DFT results

## BiAgCsCl6 (#5)
r²SCAN+rVV10 results
volume per atom: 35 Å³/atom

## YSrSe2F (#129), (100)-oriented surface, 8.1 Å thick film
DFT-HSE06 results
calculated direct band gap: 1.618 eV

## Ni2Pt2W (#12), (100)-oriented surface, 9.0 Å thick film
HSEsol results
electronic DOS in a window of about ±0.2 eV centered on the Fermi energy: 0.550 states/eV per atom

## GaIn4N5 (#82), Si at the N position (Si_N) (next to 4 In), 1 in every 15 substituted
r²SCAN+D4 results
net magnetic moment of the simulation cell (spin only): 1.074 μ_B
largest local spin magnetic moment μ_spin: 0.255 μ_B